Simulation summary

We ran r2SCAN meta-GGA on monoclinic Ga3FeHf3 (C2/m) and found that its nearest-neighbour Fe–Ga distance is 2.37 Å, its distance between nearest gallium atoms is 2.47 Å and its nearest-neighbour Hf–Ga distance is 2.74 Å. When tetragonal Ag4Y3Gd (P4/mmm) is calculated with r2SCAN meta-GGA, the nearest-neighbour Y–Ag distance is 3.13 Å and the nearest-neighbour Gd–Ag distance is 3.17 Å. We ran r2SCAN meta-GGA on tetragonal LaLiSbH (P4/nmm) and found that its nearest-neighbour La–H distance is 2.48 Å and its nearest-neighbour Li–Sb distance is 2.81 Å. When tetragonal PdCoFe2N (P4/mmm) is calculated with r2SCAN meta-GGA, the nearest-neighbour Co–N distance is 1.88 Å, the nearest-neighbour Fe–N distance is 1.93 Å and the nearest-neighbour Fe–Pd distance is 2.70 Å. When rhombohedral Al2ZnPt4Y (R-3m) is calculated with r2SCAN meta-GGA, the nearest-neighbour Pt–Zn distance is 2.52 Å, the nearest-neighbour Pt–Al distance is 2.53 Å and the nearest-neighbour Y–Pt distance is 3.03 Å. When orthorhombic CrScNa2F8 (Cmmm) is calculated with r2SCAN+U, the nearest-neighbour Cr–F distance is 1.87 Å, the nearest-neighbour Sc–F distance is 1.95 Å and the nearest-neighbour Na–F distance is 2.21 Å. We ran r2SCAN+rVV10 on triclinic C14H12O5S (P-1) and found that its nearest-neighbour C–H distance is 1.08 Å, its nearest-neighbour C–O distance is 1.22 Å, its distance between nearest carbon atoms is 1.38 Å and its nearest-neighbour O–S distance is 1.43 Å. We ran r2SCAN+rVV10 on orthorhombic AlY3Se2 (Immm) and found that its nearest-neighbour Y–Se distance is 2.88 Å and its nearest-neighbour Y–Al distance is 2.93 Å. We ran r2SCAN meta-GGA on orthorhombic Ni4Y3Ge2Si2 (Immm) and found that its nearest-neighbour Ni–Si distance is 2.41 Å, its distance between nearest germanium atoms is 2.57 Å, its nearest-neighbour Y–Ni distance is 2.83 Å and its nearest-neighbour Y–Ge distance is 2.85 Å. When rhombohedral Ru3CoSc2 (R-3m) is calculated with r2SCAN meta-GGA, the nearest-neighbour Co–Ru distance is 2.53 Å and the nearest-neighbour Sc–Ru distance is 2.96 Å. When monoclinic Fr3PuO4(OH)2·3H2O (C2/c) is calculated with r2SCAN+U, the nearest-neighbour O–H distance is 0.97 Å, the nearest-neighbour Pu–O distance is 1.86 Å and the nearest-neighbour Fr–O distance is 3.14 Å. We ran r2SCAN meta-GGA on Na3MgF6 (R-3) and found that its nearest-neighbour Mg–F distance is 1.96 Å and its nearest-neighbour Na–F distance is 2.25 Å. When Rb3Ba2PaS6 (C2/m) is calculated with r2SCAN+rVV10, the nearest-neighbour Pa–S distance is 2.68 Å, the nearest-neighbour Ba–S distance is 3.14 Å and the nearest-neighbour Rb–S distance is 3.28 Å. We ran r2SCAN+rVV10 on trigonal ZnLaRbBr6 (P-31c) and found that its nearest-neighbour Zn–Br distance is 2.63 Å, its nearest-neighbour La–Br distance is 2.94 Å and its nearest-neighbour Rb–Br distance is 3.36 Å. We ran r2SCAN meta-GGA on tetragonal IrNi12Ge3 (P4/mmm) and found that its nearest-neighbour Ni–Ge distance is 2.49 Å, its distance between nearest nickel atoms is 2.50 Å and its nearest-neighbour Ni–Ir distance is 2.51 Å. When NaCl-type PaP is calculated with r2SCAN meta-GGA, the nearest-neighbour Pa–P distance is 2.81 Å. We ran r2SCAN meta-GGA on hexagonal InPtTm (P-62m) and found that its nearest-neighbour Pt–In distance is 2.75 Å and its nearest-neighbour Tm–Pt distance is 2.98 Å. We ran r2SCAN+rVV10 on tetragonal Bi2SnLa4 (I-42d) and found that its nearest-neighbour La–Sn distance is 3.23 Å and its nearest-neighbour La–Bi distance is 3.27 Å. When Ag2Ga5Al4 (C2/m) is calculated with r2SCAN meta-GGA, the nearest-neighbour Ag–Ga distance is 2.66 Å, the distance between nearest gallium atoms is 2.68 Å, the nearest-neighbour Ag–Al distance is 2.69 Å and the nearest-neighbour Ga–Al distance is 2.70 Å. We ran r2SCAN+rVV10 on vacancy-ordered double perovskite Cs2TeI6 and found that its nearest-neighbour Te–I distance is 2.94 Å and its nearest-neighbour Cs–I distance is 4.13 Å. We ran r2SCAN+rVV10 on triclinic Sn2CaSrCl8 (P-1) and found that its nearest-neighbour Sn–Cl distance is 2.62 Å, its nearest-neighbour Ca–Cl distance is 2.74 Å and its nearest-neighbour Sr–Cl distance is 2.87 Å. When monoclinic Cu2Tl2SeS3 (C2) is calculated with r2SCAN meta-GGA, the nearest-neighbour Cu–S distance is 2.28 Å, the nearest-neighbour Cu–Se distance is 2.45 Å and the nearest-neighbour Tl–S distance is 2.60 Å. When monoclinic AlAu2La2 (C2/m) is calculated with r2SCAN meta-GGA, the nearest-neighbour Au–Al distance is 2.57 Å and the nearest-neighbour La–Au distance is 3.22 Å. When YAuZn2 (Cmcm) is calculated with r2SCAN meta-GGA, the distance between nearest zinc atoms is 2.55 Å, the nearest-neighbour Au–Zn distance is 2.70 Å and the nearest-neighbour Y–Au distance is 2.94 Å. We ran r2SCAN meta-GGA on tetragonal Ga2Mg4Y (P42/mnm) and found that its nearest-neighbour Mg–Ga distance is 2.73 Å and its nearest-neighbour Y–Ga distance is 3.18 Å. We ran r2SCAN meta-GGA on monoclinic Zn2RuSc8 (C2/m) and found that its nearest-neighbour Sc–Ru distance is 2.66 Å and its nearest-neighbour Sc–Zn distance is 2.67 Å. We ran r2SCAN meta-GGA on monoclinic IrYF7 (P21/c) and found that its nearest-neighbour Ir–F distance is 1.92 Å and its nearest-neighbour Y–F distance is 2.16 Å. When cubic RhRuLu2 (Fm-3m) is calculated with r2SCAN meta-GGA, the nearest-neighbour Lu–Rh distance is 2.87 Å and the nearest-neighbour Lu–Ru distance is 2.87 Å. We ran r2SCAN meta-GGA on tetragonal RbCs4F5 (I4/m) and found that its nearest-neighbour Rb–F distance is 2.85 Å and its nearest-neighbour Cs–F distance is 2.95 Å. When hexagonal PtTi6Te2 (P-62m) is calculated with r2SCAN meta-GGA, the nearest-neighbour Ti–Pt distance is 2.54 Å and the nearest-neighbour Ti–Te distance is 2.77 Å. We ran r2SCAN meta-GGA on La2Y6Sc (P-6m2) and found that its distance between nearest yttrium atoms is 3.39 Å, its nearest-neighbour Y–Sc distance is 3.42 Å and its nearest-neighbour La–Y distance is 3.62 Å. When monoclinic Zr2LiTe4 (C2/m) is calculated with r2SCAN+rVV10, the nearest-neighbour Li–Te distance is 2.89 Å and the nearest-neighbour Zr–Te distance is 2.90 Å.